compound  functional  remark  breaking Ru-F bond distance at the TS [angstrom]  TS imaginary mode frequency with a frozen slab (absolute value) [cm^-1]  net Bader charge of the adsorbate at the transition state [e]  ΔE$_{ZPE}$‡ for the forward reaction [eV]
F atom transfer from adsorbed RuF₄ to the Al-terminated RuAl(100) surface, leaving RuF₃*  rev-vdW-DF2  further bonds break past the saddle  2.86  111  -3.43  -0.04
the reaction RuF4* → RuF3* + F* on Ru(0001)  rev-vdW-DF2  -  2.14  75  -1.16  0.00